First-principles data

a-InGaZnO (In:Ga:Zn = 1:3:2), O atom (bonded to 1 In, 1 Ga and 1 Zn; 3.44 Å from the defect) at interstitial H (charge -1; as a hydroxyl; nearest metals Zn at 2.3 Å, Zn at 2.4 Å, Ga at 2.6 Å, In at 2.6 Å and In at 3.0 Å) by DFT-r2SCAN (remark: such values missed their lab check; a learned potential made the glass; metals trap two of the electrons, and in HSE06 such forms are almost never as stable as charge +1) => quadrupole coupling C_Q of ¹⁷O 4.97 MHz, field-gradient asymmetry η 0.28
cubic boron phosphide (BP) (F-43m, #216), N_P at the B core of the 30° Shockley partial dislocation, Burgers vector 1/6⟨112⟩, line along ⟨110⟩, glide plane (111), core structure: glide set, with its core atoms paired along the line, one defect per 12.8 Å of line by DFT-r2SCAN => distance from N to its nearest atom (in the bulk, charge 0) 1.70 Å, Löwdin charge of N (in the bulk, charge 0) -0.29 e, relaxation volume (in the bulk, charge 0) -12.7 Å³
In on Ti's site in amorphous Ru50Ti50, mean over sites by RPBE on r2SCAN geometries (remark: not checked against measurements; a learned potential made the glass; only 1 site gave a value; sites were chosen for an easy hop of the host's atom) => binding energy to a neighbouring Ti vacancy (positive if they attract) 0.05 eV, barrier to hop into a neighbouring Ti vacancy 0.99 eV
hydroxylated alpha-phase Al<sub>2</sub>O<sub>3</sub> (0001) with 15.3 × 10¹⁴ bridging OH groups per cm², C atom (in C12H29N3Ta; bonded to 2 H, N and C; one of 4 alike) of the adsorbed product of the step O-H* + Ta(NtBu)(NEt2)3 → O-Ta(NtBu)(NEt2)2* + HNEt2, coverage 0.73 per nm² by PBEsol ΔSCF on r2SCAN+rVV10 geometries (remark: not checked against measurements; the product may have lower forms) => core-level C 1s binding-energy shift (relative to C bonded to 2 H, N and C in gaseous Ta(NtBu)(NEt2)3, a mean over 6 such atoms) -1.58 eV
molybdenum (Mo) (Im-3m, #229), ordered alloy formed by replacing 1 out of every 16 Mo atoms with Cd, neutral Mo15Cd cell of symmetry Pm-3m, in tension along [100], other stresses relaxed by DFT-r2SCAN => transverse strain (along [010], at 12.5% tensile strain) -3.7 %, transverse strain (along [010], at 13.8% tensile strain) -4.2 %, transverse strain (along [010], at 15% tensile strain) -4.7 %
MgZn3Se4 (P-43m), interstitial C, an ordered alloy by DFT-HSE06 (remark: a lower state may be missing; this method missed its lab check) => highest stable charge 2 e, lowest stable charge -1 e
adsorbate-free rutile-type TiO<sub>2</sub>(110), ordered monolayer of the alcohol C18H38O (R-OH → RO* + H*, R = octadecyl, H* on a surface anion), 3.49 molecules per nm², 2 per cell by BEEF-vdW on rev-vdW-DF2 geometries (remark: not checked against measurements; sensitive to the slab's thickness; protons moved, so the layer isn't quite the equation's product) => reaction energy per molecule (from the uncoated surface and the gas, negative if favourable) -1.95 eV
4H-silicon carbide, substitutional gallium impurity at the silicon site paired with a substitutional vanadium impurity at the silicon site, on the hexagonal site of Si and the quasi-cubic site of Si, net spin 0 μB at charge 0 and 1 μB at charge -1 by DFT-HSE06 (remark: such values missed their lab check) => emission width at 0 K (electron capture at charge 0) 0.42 eV, emission width at 0 K (hole capture at charge -1) 0.41 eV
gallium(III) nitride (GaN), arsenic–fluorine complex (AsN–FN), charge +1, spin 1/2, about C1 symmetry, nucleus: Ga with 4 N at 1.93 to 1.95 Å, 5.1 Å from the atom with the most spin by DFT-HSE06 (remark: this charge is never the stable one; the isotropic part lacks core polarization) => principal ⁶⁹Ga hyperfine value (smallest in size) 42.0 MHz, principal ⁶⁹Ga hyperfine value (middle in size) 42.5 MHz, principal ⁶⁹Ga hyperfine value (largest in size) 51.6 MHz
β-phase Si<sub>3</sub>N<sub>4</sub> (0001) surface with areal densities of 6.0 NH<sub>2</sub>/nm² and 6.0 NH/nm², band of the twist of NH2 bonded to Hf and Si (mixed with the rock of NH2 bonded to Hf and Si; the lower in wavenumber of 2 such; one mode per cell) at the reacting site before the step N-HfCl(NH2)2* + NH3 → N-Hf(NH2)3* + HCl (earlier: HfCl4 binds at N-H and loses Cl as HCl, then NH3 replaces the grafted group's Cl with NH2, releasing HCl (twice)), 1.5 nm² cell by r2SCAN+rVV10 (remark: not checked against measurements) => infrared intensity (per cell, field normal to the surface) 0.1 km/mol
gallium zinc oxide (amorphous, 1 Ga per 2 Zn), Zn atom (bonded to 4 O; 3.62 Å from the defect) at an O vacancy (charge +2; the missing O was bonded to 4 Zn; nearest metals Zn at 1.9 Å, Zn at 2.1 Å, Zn at 2.4 Å, Zn at 3.0 Å and Zn at 3.3 Å) by LAK on r2SCAN geometries (remark: such values missed their lab check; a learned potential made the glass) => quadrupole coupling C_Q of ⁶⁷Zn 16.6 MHz
clean Pt(111), surface Pt atom (bonded to 9 Pt, and to Cl of the adsorbate; level with the adsorbate-free surface's top heavy atom; one of 4 alike) beside the adsorbed product of the step WCl5 → WCl4* + Cl*, coverage 0.94 per nm² by r2SCAN on r2SCAN+rVV10 geometries (remark: the program warned about the relaxation's electronic state; the product may have lower forms) => Bader charge of Pt (ground state) 0.06 e, Bader charge of Pt (with the core hole, counting its charge) 0.10 e, range of the initial-state Pt 4f7/2 shifts over the like atoms (highest less lowest) 0.27 eV
monoclinic ZrO2 (P21/c), Rh on Zr's site, charge -2, spin 1/2, about C1 symmetry, nucleus: O with 2 Zr at 1.98 to 2.00 Å and 1 Rh at 2.19 Å, 2.19 Å from the atom with the most spin by DFT-HSE06 (remark: this charge is never the stable one) => isotropic ¹⁷O hyperfine coupling a -58.8 MHz, axial ¹⁷O hyperfine coupling b (A∥ = a + 2b) -14.4 MHz, quadrupole coupling eQVzz/h of ¹⁷O -1.49 MHz, field-gradient asymmetry η 0.44, net spin on the atom (in its Voronoi cell) 0.087 electrons, net s spin on the atom (in its PAW sphere) 0.007 electrons
an extra Y atom in hydrogenated amorphous silicon carbonitride (SiCN:H) with 21% H, charge +3, Fermi level at mid-gap, mean over cells' lowest sites by PBEsol on r2SCAN geometries (remark: not checked against measurements; the glass is a bond-switching model; the guest binds to a flaw of the glass in some cells; the glass settled further in some cells) => solution energy (against bulk Y) -0.39 eV, solution energy (against a free Y atom) -5.00 eV
the product complex of the gas-phase ligand exchange WO(CH3)2F2 + Al(CH3)3 → WO(CH3)3F + Al(CH3)2F, singlet by r2SCAN-D4//ωB97X-D3(BJ) (ωB97X-V for some structures) (remark: not checked against measurements) => enthalpy at 298 K relative to the separated reactants -169.5 kJ/mol
(42-61) twin boundary of WC-structured TaN by DFT-PBEsol (remark: not checked against measurements) => work of separation 3.80 J/m²